Simulation summary

Y- and P-codoped o-HfO2 (Pca2₁), Y at 6.25% and P at 6.25% of the cation sublattice, zero stress, single Hf28Y2P2O64 SQS, single domain, axis 1 ∥ long axis, axis 3 ∥ P (fluorite reference); r2SCAN+rVV10; clamped-ion piezoelectric constant e33 0.46 C/m²; internal-strain part of the piezoelectric constant e33 -2.32 C/m²; clamped-ion elastic constant C33 453 GPa